Calculated properties

Q: What does r²SCAN+rVV10 give for RbAuSnSe3 [C2/m]?
A: The magnetic moment is 0.0 μB/atom.

Task: estimate the r2SCAN result for CuMn2Te4 [Fd-3m].
Answer: magnetic moment 1.0 μB/atom

Q: What does r²SCAN+rVV10 give for GaTeI [Pnnm]?
A: The magnetic moment is 0.0 μB/atom.

Task: estimate the r²SCAN+rVV10 result for HgMnCl4 [R-3m] (remark: the magnetic order is undecided).
Answer: magnetic moment 0.8 μB/atom

Task: estimate the r2SCAN result for IrB [P-6m2].
Answer: magnetic moment 0.0 μB/atom

Q: What does r2SCAN give for CeAuSb [P63/mmc] (remark: the magnetic order is undecided)?
A: The magnetic moment is 0.0 μB/atom.

Q: What does r2SCAN give for Sr2Ti6O11N2 [Cm]?
A: The magnetic moment is 0.0 μB/atom.

Task: estimate the r2SCAN result for TcBe4Cd3Sn8P16 [I-4] (remark: the magnetic order is undecided).
Answer: magnetic moment 0.0 μB/atom

Task: estimate the r2SCAN result for Ca3La2Ag3NbF18 [Pm] (remark: the magnetic order is undecided).
Answer: magnetic moment 0.1 μB/atom

Q: What does r2SCAN give for Ag2P3O9 [P63/mcm] (remark: the magnetic order is undecided)?
A: The magnetic moment is 0.1 μB/atom.

Task: estimate the r2SCAN result for ScHfN2 [R-3m].
Answer: magnetic moment 0.0 μB/atom

Task: estimate the r2SCAN result for Cd2Zn2Te3Se [C2].
Answer: magnetic moment 0.0 μB/atom

Task: estimate the r2SCAN result for Ca2Os3B5 [C2].
Answer: magnetic moment 0.0 μB/atom

Task: estimate the r2SCAN result for Sr4ZnSi3 [Pmm2].
Answer: magnetic moment 0.0 μB/atom

Q: What does PBEsol give for AuCu3-type YIn3 [Pm-3m]?
A: The magnetic moment is 0.0 μB/atom.

Q: What does r2SCAN give for Ta4MoMn [P4/mmm]?
A: The magnetic moment is 0.0 μB/atom.

Q: What does PBEsol give for PbSi7 [P-43m]?
A: The magnetic moment is 0.0 μB/atom.

Q: What does r2SCAN give for CuGe64 [R-3m]?
A: The magnetic moment is 0.0 μB/atom.

Task: estimate the r2SCAN result for PdTi15S32 [R3m].
Answer: magnetic moment 0.0 μB/atom

Q: What does HSE06 give for CdBeTe2 [Pna21]?
A: The magnetic moment is 0.0 μB/atom.

Q: What does r2SCAN give for Mg2SeS [R-3m]?
A: The magnetic moment is 0.0 μB/atom.

Q: What does r²SCAN+U give for Ba7Cu24MgO32 [Cm]?
A: The magnetic moment is 0.0 μB/atom.

Task: estimate the r²SCAN+rVV10 result for LuGaO3 [P63cm].
Answer: magnetic moment 0.0 μB/atom

Task: estimate the r²SCAN+rVV10 result for CuIn3P2S2 [P-4m2].
Answer: magnetic moment 0.0 μB/atom